Computed values

At the DFT-HSE06 level, N-decorated O vacancy near the interface of amorphous HfO₂ on amorphous SiO₂ (interface model 2) (0.3 angstroms inside the HfO₂ (amorphous) from interface 1) (remark: one site in one model; the passivant doesn't stay bonded at the defect; its depth differs with its charge) shows a net spin magnetic moment in charge state +5 of 0.00 μB, a length of the shortest bond formed by the N atom, with O, charge state +5 of 1.091 Å and a partial charge of the nitrogen atom from intrinsic atomic orbitals, charge state +5 of 0.35 e.
At the DFT-HSE06 level, N substituting for O near the a-HfO₂/a-InGaZn₄O₇ interface (within a-HfO₂, 5.5 Å beyond interface 2, first shell of 4 Hf) (remark: one site in one model) shows a net spin magnetic moment in charge state 0 of 1 μB, a length of the shortest bond formed by the N atom, with Hf, charge state 0 of 2.120 Å, a partial charge of the nitrogen atom from intrinsic atomic orbitals, charge state 0 of -0.68 e and a maximum Hirshfeld spin moment on a single atom (N), charge state 0 of 0.64 μB.
At the r2SCAN+rVV10 level, one S atom on free-standing monolayer 1H-WS2 with two S vacancies, one in each face and as close as they can be (at the top of the permeation barrier) (remark: bonds of the sheet break open; changing places with one of the sheet's atoms may be far easier) shows a magnetic moment from the integrated net spin density of 2 μB.
At the DFT-HSE06 level, W on Ga's site with added H near the interface of amorphous Al2O3 on β-Ga2O3(-201) (at a depth of 0.3 Å inside the β-Ga₂O₃, measured from interface 1) (remark: one site in one model) shows a net spin magnetic moment in charge state -1 of 1 μB and a maximum Hirshfeld spin moment on a single atom (W), charge state -1 of 0.76 μB.